bare Mo(110), reaction CoCp2 → Co(C5H5)* + C5H5* (CoCp2 = bis(cyclopentadienyl)cobalt), 1.12 nm² cell by RPBE//r²SCAN+rVV10 (remark: not checked against measurements) → energy of the adsorbed products relative to the separated reactants -2.84 eV
amorphous SiO2 surface with an OH density of 4.1 nm⁻², reaction O-H* + Ta(NtBu)(NMe2)3 → O-Ta(NtBu)(NMe2)2* + HNMe2 (Ta(NtBu)(NMe2)3 = (tert-butylimido)tris(dimethylamido)tantalum) at a full inhibitor layer of (dimethylamino)trimethylsilane (bound by SiMe3(NMe2) + H* → SiC3H9* + C2H7N; 2.8 per nm²), less one molecule per cell,, simulation cell cross-section 1.45 nm² by r²SCAN+rVV10 (remark: not checked against measurements; one patch of a glass that a learned potential made; the slab has a lower form) → energy of the adsorbed products relative to the separated reactants -1.64 eV, reaction energy from the separated reactants to the separated products -0.88 eV
H/O/TiN(111) with a full O layer on the next-layer N sites and an H:O ratio of 1:3, H sitting on O, reaction Ru(acac)2(CO)2 → Ru(acac)2(CO)* + CO (Ru(acac)2(CO)2 = bis(acetylacetonato)dicarbonylruthenium), simulation cell cross-section 1.62 nm² by r²SCAN+rVV10 (remark: not checked against measurements) → energy of the adsorbed products relative to the separated reactants -0.53 eV, reaction energy from the separated reactants to the separated products -0.25 eV, ΔE_des (gaseous product) 0.28 eV
amorphous InGaZnO4 surface with an OH density of 6.9 nm⁻², reaction O-H* + Hf(NEtMe)4 → O-Hf(NEtMe)3* + HNEtMe (Hf(NEtMe)4 = tetrakis(ethylmethylamido)hafnium), simulation cell cross-section 2.33 nm² by rev-vdW-DF2//r²SCAN+rVV10 (remark: not checked against measurements; one patch of a glass that a learned potential made; the slab has a lower form) → reaction energy from the separated reactants to the separated products, with the surface annealed -2.53 eV
amorphous HfO2 with 6.7 OH per nm², reaction O-H* + Hf(NMe2)4 → O-Hf(NMe2)3* + HNMe2 (Hf(NMe2)4 = tetrakis(dimethylamido)hafnium) at a full inhibitor layer of p-toluidine (bound by toluidine + OH* → C7H8N* + H2O; 4.2 per nm²), less one molecule per cell,, 1.19 nm² cell by HSE06-D3(BJ)//r²SCAN+rVV10 (remark: not checked against measurements; one patch of a glass that a learned potential made) → reaction energy from the separated reactants to the separated products -0.03 eV
hydroxylated (0001) face of hexagonal La2O3 at an areal OH density of 10.0 nm⁻², reaction O-H* + Ru(dmbd)(CO)3 → O-Ru(CO)3(dmbd·H)* (Ru(dmbd)(CO)3 = tricarbonyl(2,3-dimethylbutadiene)ruthenium), simulation cell cross-section 1.20 nm² by HSE06-D3(BJ)//r²SCAN+rVV10 (remark: not checked against measurements; other bonds change too; the slab has a lower form; the surface has many forms, and lower ones may exist) → energy of the adsorbed products relative to the separated reactants 0.35 eV
clean W(110), reaction MoO2(acac)2 → C10H13MoO6* + H* (by C-H scission; MoO2(acac)2 = bis(acetylacetonato)dioxomolybdenum) at a full inhibitor layer of butanethiol (bound by BuSH → C4H9S* + ½ H2; 6.1 per nm²), less one molecule per cell,, simulation cell cross-section 1.48 nm² by rev-vdW-DF2//r²SCAN+rVV10 (remark: not checked against measurements; the reference layer relaxed to a lower form) → energy of the adsorbed products relative to the separated reactants 0.32 eV
bare Cu(111), reaction [C4H9S]* + TiI4 → I* + [C4H9S]TiI3 at a full inhibitor layer of butanethiol (bound by BuSH → C4H9S* + ½ H2; 6.1 per nm²), 1.48 nm² cell by rev-vdW-DF2//r²SCAN+rVV10 (remark: not checked against measurements; the separated products may be too high) → reaction energy from the separated reactants to the separated products 0.23 eV
clean Co(0001), reaction Hf(MeCp)2Me2 → Hf(MeCp)Me2* + MeCp* (Hf(MeCp)2Me2 = dimethylbis(methylcyclopentadienyl)hafnium), simulation cell cross-section 1.47 nm² by RPBE//r²SCAN+rVV10 (remark: not checked against measurements) → energy of the adsorbed products relative to the separated reactants 0.63 eV
silicon (100)-(2×1) surface in which every dimer carries one NH2 group and one hydrogen atom (NH2 always on the same side of the row), reaction Ru(tmm)(CO)3 → Ru(tmm)(CO)2* + CO (Ru(tmm)(CO)3 = tricarbonyl(trimethylenemethane)ruthenium), simulation cell cross-section 1.18 nm² by ωB97M-V//r²SCAN+rVV10 (remark: not checked against measurements) → energy of the adsorbed products relative to the separated reactants 0.16 eV, reaction energy from the separated reactants to the separated products 0.35 eV, ΔE_des (gaseous product) 0.20 eV
Si-OH/Ge-H-terminated Si0.5Ge0.5(100), every dimer having OH on its Si and H on its Ge, on alternate sides of the row, reaction Ge-H* + RuO4 → Ge-(RuO4·H)*, simulation cell cross-section 1.22 nm² by HSE06-D3(BJ)//r²SCAN+rVV10 (remark: not checked against measurements; one random arrangement of the alloy) → ΔE_rxn (separated reactants → adsorbed products, surface annealed) -4.00 eV
AlN(0001), with NH2 on three in four of the top Al atoms and NH3 on the rest, carrying the product of N-H* + Ru(acac)3 → N-Ru(acac)2* + Hacac, reaction Ru(acac)2* + H2 → RuH(acac)* + Hacac, 1.00 nm² cell by rev-vdW-DF2//r²SCAN+rVV10 (remark: not checked against measurements; the polar slab has an unscreened field; the precursor's own reaction is doubtful) → reaction energy from the separated reactants to the separated products 0.45 eV
amorphous Al2O3 surface with an OH density of 7.2 nm⁻², reaction GeCl4 → GeCl3* + Cl* (with one of the surface's OH pulled off it and onto the Ge, so that the unit has no bond to the surface), simulation cell cross-section 1.11 nm² by optB88-vdW//r²SCAN+rVV10 (remark: not checked against measurements; a product has no bond to the surface, and might desorb; one patch of a glass that a learned potential made; the slab has a lower form) → energy of the adsorbed products relative to the separated reactants -1.09 eV
amorphous Ta2O5 surface with an OH density of 4.7 nm⁻², reaction O-H* + Mo(MeCp)(CO)2(NO) → O-Mo(CO)2(NO)* + MeCpH (Mo(MeCp)(CO)2(NO) = dicarbonyl(methylcyclopentadienyl)(nitrosyl)molybdenum), simulation cell cross-section 1.27 nm² by ωB97M-V//r²SCAN+rVV10 (remark: not checked against measurements; one patch of a glass that a learned potential made; the slab has a lower form) → reaction energy from the separated reactants to the separated products -0.32 eV, reaction energy from the separated reactants to the separated products, with the surface annealed -0.67 eV
bare cubic-phase TaN(100) with a distortion, reaction Ru(dmbd)(CO)3 → Ru(dmbd)(CO)2* + CO* (Ru(dmbd)(CO)3 = tricarbonyl(2,3-dimethylbutadiene)ruthenium), simulation cell cross-section 1.54 nm² by rev-vdW-DF2//r²SCAN+rVV10 (remark: not checked against measurements; a structure isn't fully relaxed; its electronic state is in doubt; the ideal slab's distortion is peculiar to this cell) → ΔE_rxn (separated reactants → adsorbed products, surface annealed) -2.47 eV
disordered RuO2/Ru(0001) with 3.8 OH nm⁻², a stand-in for ruthenium's native oxide, reaction O-H* + Hf(NMe2)4 → O-Hf(NMe2)3* + HNMe2 (Hf(NMe2)4 = tetrakis(dimethylamido)hafnium) at a full inhibitor layer of pyridine (bound by pyridine → pyridine*; 1.9 per nm²), less one molecule per cell,, simulation cell cross-section 1.57 nm² by optB88-vdW//r²SCAN+rVV10 (remark: not checked against measurements; its electronic state is in doubt; one patch of a glass that a learned potential made) → energy of the adsorbed products relative to the separated reactants -3.09 eV, reaction energy from the separated reactants to the separated products -2.67 eV